RhZrSbSe5 (space group P21/m); r2SCAN+rVV10; density: 5.69 g/cm³; energy above competing phases: 97 meV/atom; cohesive energy: 4.30 eV/atom
Ag2PtSe3 (space group P-31m), no spin; r2SCAN+rVV10; density: 7.90 g/cm³; cohesive energy: 3.64 eV/atom
SrLaCrRuO6 (space group P2/c); r2SCAN meta-GGA; density: 6.61 g/cm³; cohesive energy: 5.86 eV/atom
Sr3SnN (space group Pm-3m); r2SCAN+rVV10; density: 4.64 g/cm³; cohesive energy: 3.64 eV/atom; states at Fermi level: 0.757 per eV per atom